Formula & Symmetry & Case & Theory & Remark & Result \\
\hline
WCu12 & Im-3 & - & GGA-PBEsol & - & density of states within about 0.4 eV of the Fermi energy 0.528 states/eV per atom \\
Zr8Co4SnSb3 & Cm & - & HSE06 & - & density of states within about 0.4 eV of the Fermi energy 0.574 states/eV per atom \\
Fe$_6$CoPtNi$_4$ intermetallic & Amm2 & - & HSE06 & - & density of states within about 0.4 eV of the Fermi energy 0.438 states/eV per atom; DOS spin polarization near E$_F$ -49.87 %; largest atomic spin magnetic moment 3.250 μB \\
titanium nickel zinc germanide TiNi$_4$Zn$_2$Ge & Immm & - & r2SCAN+rVV10 & - & density of states within about 0.4 eV of the Fermi energy 0.504 states/eV per atom; E$_{rel}$ (reference: P4/mmm ordering, 100% unlike pairs) -6.037 meV atom⁻¹ \\
Sc$_3$RhCo$_2$ intermetallic & I4/mmm & - & GGA-PBEsol & - & density of states within about 0.4 eV of the Fermi energy 0.498 states/eV per atom; largest atomic spin magnetic moment 0.000 μB \\
CdSn2S3 & I4/mmm & I4/mmm order & rev-vdW-DF2 & - & density of states within about 0.4 eV of the Fermi energy 0.088 states/eV per atom \\
MnFe$_3$Pt$_{12}$ intermetallic & Im$\bar{3}$m & - & GGA-PBEsol & not the ground state & density of states within about 0.4 eV of the Fermi energy 0.982 states/eV per atom; DOS spin polarization near E$_F$ -26.49 %; modulus of rigidity (Hill average) 101.0 GPa; Hill Young's modulus E$_H$ 267.5 GPa; elastic modulus C$_{11}$ 351.6 GPa; elastic modulus C$_{12}$ 205.2 GPa \\
platinum zinc oxide Pt$_4$ZnO$_8$ & R$\bar{3}$m & - & GGA-PBEsol & - & density of states within about 0.4 eV of the Fermi energy 0.443 states/eV per atom \\
Fe12NiPd3 & Pm-3m & - & r²SCAN & - & density of states within about 0.4 eV of the Fermi energy 0.723 states/eV per atom; DOS spin polarization near E$_F$ -63.70 %; largest atomic spin magnetic moment 3.155 μB \\
Mn$_2$Rh$_5$Cu intermetallic & I4/mmm & - & r²SCAN & not the ground state & density of states within about 0.4 eV of the Fermi energy 1.069 states/eV per atom; DOS spin polarization near E$_F$ -4.64 %; largest atomic spin magnetic moment 3.538 μB \\
yttrium lithium germanide Y$_3$Li$_4$Ge$_4$ & Immm & - & GGA-PBEsol & - & density of states within about 0.4 eV of the Fermi energy 0.246 states/eV per atom; modulus of rigidity (Hill average) 52.30 GPa; Hill Young's modulus E$_H$ 123.9 GPa; ν (Hill average) 0.185; polycrystalline longitudinal sound velocity 5.279 km s⁻¹; speed of sound (shear waves, polycrystal) 3.282 km s⁻¹ \\
MnCo$_2$Al$_2$Ga$_2$ intermetallic & P$\bar{4}$m2 & - & GGA-PBEsol & - & density of states within about 0.4 eV of the Fermi energy 0.642 states/eV per atom; DOS spin polarization near E$_F$ -25.11 %; largest atomic spin magnetic moment 1.807 μB \\
nickel copper tin antimonide Ni$_5$Cu$_4$Sn$_2$Sb & P3m1 & - & GGA-PBEsol & - & density of states within about 0.4 eV of the Fermi energy 0.554 states/eV per atom \\
Fe$_3$Ru$_5$ intermetallic & P2/m & - & r²SCAN & - & density of states within about 0.4 eV of the Fermi energy 1.072 states/eV per atom; largest atomic spin magnetic moment 2.908 μB \\
Ti$_8$FeCo$_3$In$_4$ intermetallic & P1 & - & optB88-vdW & - & density of states within about 0.4 eV of the Fermi energy 0.907 states/eV per atom \\
Ti9Al3CN2 & P-3m1 & - & GGA-PBEsol & - & density of states within about 0.4 eV of the Fermi energy 0.876 states/eV per atom \\